GeO₂-Ta₂O₅ glass (32.5 mol% Ta₂O₅, balance GeO₂)
functional: r²SCAN with HSE06's shift
remark: a learned potential made the glass
calculated Tauc gap: 4.955 eV
refractive index at 633 nm: 1.894

Al₂O₃-MgO glass (36.1 mol% MgO, balance Al₂O₃)
functional: r²SCAN+rVV10
remark: a learned potential made the glass
density: 3.069 g/cm³
Young's modulus: 144.764 GPa
mean coordination of the cations: 4.528
mean bond length: 1.853 Å
formation energy: -3.178 eV/atom

Y₂O₃-Al₂O₃-ZrO₂-HfO₂ glass (16.8 mol% ZrO₂, 15.1 mol% HfO₂ and 9.2 mol% Al₂O₃, balance Y₂O₃)
functional: r²SCAN+rVV10
remark: a learned potential made the glass; this method failed its lab check; its conductivities tend to be low
Allen-Feldman thermal conductivity (600 K): 1.02 W/(m K)

amorphous Si50Li23Al15Sr12 oxide
functional: r²SCAN+rVV10
remark: a learned potential made the glass; this method failed its lab check; its conductivities tend to be low
Allen-Feldman thermal conductivity (600 K): 1.06 W/(m K)

Al₂O₃-SiO₂-HfO₂-ZrO₂ glass (23.7 mol% SiO₂, 14.8 mol% HfO₂ and 13.3 mol% ZrO₂, balance Al₂O₃)
functional: r²SCAN+rVV10
remark: a learned potential made the glass
Cahill-Pohl minimum thermal conductivity at 300 K: 1.3 W/(m K)
Cahill-Pohl minimum thermal conductivity at high temperature: 1.5 W/(m K)
longitudinal speed of sound: 6.78 km/s
transverse speed of sound: 3.67 km/s

ZrO₂/La₂O₃-doped SiO₂ glass (12.3 mol% ZrO₂ and 2.6 mol% La₂O₃)
functional: r²SCAN+rVV10
remark: a learned potential made the glass; this method failed its lab check; its conductivities tend to be low
Allen-Feldman thermal conductivity (600 K): 0.948 W/(m K)

La₀.₆₂Al₀.₃₈O₁.₂₁N₀.₂ glass
functional: r²SCAN+rVV10
remark: a learned potential made the glass
density: 5.371 g/cm³
Young's modulus: 91.161 GPa
mean coordination of the cations: 5.566
mean bond length: 2.300 Å
formation energy: -3.225 eV/atom

amorphous W76Si24
functional: r2SCAN
remark: a learned potential made the glass; this method failed its lab check
total thermal conductivity at 300 K: 4.98 W/(m K)
electronic thermal conductivity at 300 K: 4.46 W/(m K)
vibrational thermal conductivity at 300 K: 0.53 W/(m K)